When TaHf2C3 (tantalum hafnium carbide) (#164) is calculated with PET-MAD-S 1.6 (machine-learned potential), the shear modulus (Hill average) is 162.7 GPa, the Young's modulus (Hill average) is 396.2 GPa, the elastic constant C11 is 445.5 GPa, the elastic constant C12 is 117.1 GPa, the elastic constant C13 is 144.9 GPa and the elastic constant C33 is 399.6 GPa.

We ran DFT-PBE on rock-salt BaTe (Fm-3m) and found that its shear modulus (Hill average) is 16.59 GPa, its Young's modulus (Hill average) is 41.71 GPa, its elastic constant C11 is 66.96 GPa, its elastic constant C12 is 9.49 GPa and its elastic constant C44 is 11.29 GPa.

When AlNbO4 (aluminum niobium oxide) (#60) is calculated with SevenNet-0 (machine-learned potential), the shear modulus (Hill average) is 96.24 GPa, the Young's modulus (Hill average) is 252.6 GPa, the Poisson's ratio (Hill average) is 0.312, the longitudinal speed of sound in a polycrystal is 8.481 km/s, the transverse speed of sound in a polycrystal is 4.432 km/s and the elastic Debye temperature is 676.6 K.

We ran MACE-MPA-0 (machine-learned potential) on Sc4YN5 (scandium yttrium nitride) (#166) and found that its shear modulus (Hill average) is 150.1 GPa, its Young's modulus (Hill average) is 352.9 GPa, its elastic constant C11 is 380.1 GPa, its elastic constant C12 is 82.67 GPa, its elastic constant C13 is 75.34 GPa and its elastic constant C33 is 404.9 GPa.

When BaCaF4 (barium calcium fluoride) (#166) is calculated with SevenNet-0 (machine-learned potential), the shear modulus (Hill average) is 20.63 GPa, the Young's modulus (Hill average) is 55.71 GPa, the elastic constant C11 is 80.30 GPa, the elastic constant C12 is 56.37 GPa, the elastic constant C13 is 45.40 GPa and the elastic constant C33 is 102.3 GPa.

We ran SevenNet-0 (machine-learned potential) on the Mg-Hf-Ti compound MgHf2Ti (#25) and found that its shear modulus (Hill average) is 19.34 GPa and its Young's modulus (Hill average) is 54.00 GPa.

We ran MACE-MPA-0 (machine-learned potential) on HfSnSi2O8 (#119) and found that its shear modulus (Hill average) is 90.90 GPa, its Young's modulus (Hill average) is 237.6 GPa, its elastic constant C11 is 361.5 GPa, its elastic constant C12 is 69.30 GPa, its elastic constant C13 is 143.5 GPa and its elastic constant C33 is 444.5 GPa.

We ran SevenNet-l3i5 (machine-learned potential) on Ga2AlAs3 (gallium aluminum arsenide) (#44) and found that its shear modulus (Hill average) is 29.27 GPa and its Young's modulus (Hill average) is 75.79 GPa.

We ran SevenNet-0 (machine-learned potential) on PbSnMoO6 (lead tin molybdenum oxide) (#149) and found that its shear modulus (Hill average) is 28.18 GPa, its Young's modulus (Hill average) is 75.37 GPa, its elastic constant C11 is 161.4 GPa, its elastic constant C12 is 94.94 GPa, its elastic constant C13 is 51.29 GPa and its elastic constant C33 is 70.67 GPa.

When CsBiZr2O6 (cesium bismuth zirconium oxide) (#123) is calculated with MACE-MPA-0+D3(BJ) (machine-learned potential), the shear modulus (Hill average) is 40.51 GPa, the Young's modulus (Hill average) is 111.8 GPa, the elastic constant C11 is 254.0 GPa, the elastic constant C12 is 99.58 GPa, the elastic constant C13 is 94.64 GPa and the elastic constant C33 is 325.1 GPa.

When LiZn5O3F5 (#160) is calculated with SevenNet-0 (machine-learned potential), the shear modulus (Hill average) is 28.57 GPa, the Young's modulus (Hill average) is 77.83 GPa, the elastic constant C11 is 146.3 GPa, the elastic constant C12 is 79.48 GPa, the elastic constant C13 is 63.92 GPa and the elastic constant C33 is 141.9 GPa.

When SnSi6C7 (#160) is calculated with PET-OMat-S (machine-learned potential), the shear modulus (Hill average) is 149.0 GPa, the Young's modulus (Hill average) is 352.9 GPa, the elastic constant C11 is 402.0 GPa, the elastic constant C12 is 85.52 GPa, the elastic constant C13 is 58.21 GPa and the elastic constant C33 is 469.4 GPa.

When Zr5TiN6 (zirconium titanium nitride) (#164) is calculated with SevenNet-l3i5 (machine-learned potential), the shear modulus (Hill average) is 123.3 GPa, the Young's modulus (Hill average) is 317.1 GPa, the elastic constant C11 is 399.0 GPa, the elastic constant C12 is 161.8 GPa, the elastic constant C13 is 179.5 GPa and the elastic constant C33 is 379.1 GPa.

When Sc2Ru3Co3C2 (P-4m2) is calculated with PET-OMat-S (machine-learned potential), the shear modulus (Hill average) is 111.5 GPa, the Young's modulus (Hill average) is 284.3 GPa, the elastic constant C11 is 397.9 GPa, the elastic constant C12 is 116.6 GPa, the elastic constant C13 is 117.0 GPa and the elastic constant C33 is 391.9 GPa.

When LaNiLi (P-62m) is calculated with PET-OMat-S (machine-learned potential), the shear modulus (Hill average) is 18.20 GPa, the Young's modulus (Hill average) is 48.06 GPa, the elastic constant C11 is 62.42 GPa, the elastic constant C12 is 27.07 GPa, the elastic constant C13 is 39.01 GPa and the elastic constant C33 is 73.02 GPa.

When Ni2OSe (#166) is calculated with SevenNet-l3i5 (machine-learned potential), the shear modulus (Hill average) is 47.43 GPa, the Young's modulus (Hill average) is 129.3 GPa, the elastic constant C11 is 204.3 GPa, the elastic constant C12 is 119.1 GPa, the elastic constant C13 is 136.4 GPa and the elastic constant C33 is 225.2 GPa.